Computed values

anatase TiO<sub>2</sub>, Cr atom occupying a Ti lattice site, charge +1, spin 1/2, about Cs symmetry, nucleus: Ti with 6 O at 1.87 to 2.02 Å, 3.0 Å from the atom with the most spin, mean of 2 alike; DD-PBE0 on HSE06 geometries (remark: not checked against measurements); quadrupole coupling eQVzz/h of ⁴⁷Ti 10.9 MHz
m-HfO<sub>2</sub>, complex formed by a Ti atom occupying a Hf lattice site and a Lu atom occupying a Hf lattice site, charge +2, spin 3/2, about C1 symmetry, nucleus: Ti with 7 O at 1.83 to 2.21 Å, part of the defect, 2.12 Å from the atom with the most spin; DD-PBE0 on HSE06 geometries (remark: not checked against measurements); quadrupole coupling eQVzz/h of ⁴⁷Ti -35.6 MHz
4H-SiC in P63mc, Cl on C's site next to Ti on Si's site, 4H polytype, charge +2, spin 1/2, on the quasi-cubic site of C and the quasi-cubic site of Si, about Cs symmetry, nucleus: Ti with 4 C at 1.96 to 2.34 Å, 1 Cl at 2.42 Å and 1 Si at 2.62 Å, part of the defect and with the most spin; PBEsol on HSE06 geometries (remark: not checked against measurements); quadrupole coupling eQVzz/h of ⁴⁷Ti 56.7 MHz